Compound	Space group	System	measured	Method	Result
Ti<sub>3</sub>WMo<sub>2</sub>B<sub>4</sub>	Amm2, orthorhombic	-	-	DFT-r2SCAN	volume 11.4 Å^3/atom
Ni3ZnB2	C2/m	-	-	DFT-r2SCAN	shear modulus μ 94 GPa; Young's modulus 247 GPa
TiRh2Cu	P4/mmm	-	-	the RPA on the bulk modulus (on r2SCAN's orbitals)	random phase approximation (RPA) bulk modulus B 210 GPa
ScB3O6	C2	-	-	diffusion Monte Carlo on cohesion (with LDA's fixed nodes, against r2SCAN)	DMC correction to the cohesive energy -0.02 eV/atom
Ni	Fm-3m, cubic	(100) face	Ni (Fm-3m): mean surface energy 2.385 J/m² (high temperature, printed temperature unit doubtful)	DFT-r2SCAN	γ<sub>surf</sub> 2.56 J m-2
SrAl<sub>2</sub>Ge<sub>2</sub>O<sub>8</sub>	P-3, trigonal	-	-	DFT-r2SCAN	ΔH<sub>f</sub> -2.67 eV/atom
Mn2PdB	Cmcm	-	-	DFT-PBEsol	ΔH<sub>f</sub> -0.14 eV/atom
ScIr<sub>2</sub>B<sub>2</sub>	I4/mmm, tetragonal	(105) face	-	DFT-r2SCAN	γ<sub>surf</sub> 2.09 J m-2